DFT results

According to HSE06+D3(BJ), a neutral missing Se atom (VSe) (site 1 of 6) in SnGeSSe3 [P3m1] (36-atom cell, from the pure elements) (remark: doubtful: it includes the strain energy of another functional's geometry) has a formation energy E_f of 1.74 eV.
At the r²SCAN level, a neutral In vacancy in In2Ga3Sb5 [I-4m2] (30-atom cell, from the pure elements) shows a formation energy E_f of 2.47 eV.